Calculated properties

* brownmillerite-type dicalcium aluminate: r2SCAN with spin-orbit coupling, ΔSCF scaled to measurement Bi³⁺ ¹S_0 → ³P_1 absorption energy 4.50 eV
* Ta4Ni9Cu3(001) surface (Pmm2), no spin: DFT (PBEsol) surface energy 2.39 J/m²
* K3Nb6SBr17 (C2/c): HSE06 hybrid DFT calculated E_g^dir 0.84 eV, bandgap calculated with spin–orbit coupling (SOC) 0.82 eV
* Ac4N3 (R-3m): r2SCAN+D4 elongation ratio of the Wulff shape 1, Wulff shape flatness 1.24, proportion of the equilibrium particle surface occupied by the dominant facet type 31 %, weighted surface energy γ̄ (Wulff shape) 0.93 J/m², nanoparticle formation energy (size 5 nm) -0.995 eV per atom, sphericity Ψ of the equilibrium particle shape 0.94